LAK predicts that tetragonal MnRh₂In (P4/mmm) (-1% equibiaxial strain in (001)) has a DOS within ~0.2 eV of EF of 0.261 states/eV per atom, an average vF of 6.522 10⁵ m/s, a spin polarization near EF of 16.83 % and a maximum local spin moment of 3.971 Bohr magnetons.

optPBE-vdW predicts that orthorhombic MgCoCuZn (Pmmm) (same cell size and shape as MgRhCuZn) has a DOS within ~0.2 eV of EF of 0.767 states/eV per atom, an average vF of 2.894 10⁵ m/s, a spin polarization near EF of -36.66 % and a maximum local spin moment of 0.797 Bohr magnetons.

r2SCAN gives SrCaNI (P-3m1) (P3m1 order with 50% unlike pairs) an average volume per atom of 24.9 Å³ per atom.

HSE06 predicts that ScAgZrSe4 (Imma) has a calculated lowest direct bandgap of 0.975 eV and a harmonic mean of the directional hole effective masses of 0.325 m_0.

r2SCAN gives Be2Zn3Se2Te3 (R3m) a ρ of 5.234 g/cm3, a mean nearest-neighbour (NN) spacing of 2.457 angstrom, a lattice constant a of 4.074 angstrom, a c-axis length of 49.99 angstrom and an average distance from the Zn site to its 4 nearest neighbors of 2.532 angstrom.

r2SCAN predicts that tetragonal ordered Mo₀.₅W₀.₅O₃ (P4mm) (-1.6% [110] uniaxial strain) (remark: doubtful: two programs disagree under PBEsol) has a harmonic mean of the directional hole effective masses of 2.113 m_0 and an energy relative to the unstrained structure of 5.277 meV per atom.

PBEsol predicts that rhombohedral Cr₃Se₄ (R3̄) has a DOS within ~0.4 eV of EF of 0.777 states/eV per atom.

r2SCAN predicts that rhombohedral In₅NAs₂Sb₂ (R3m) has a formation enthalpy of -0.06 eV atom⁻¹.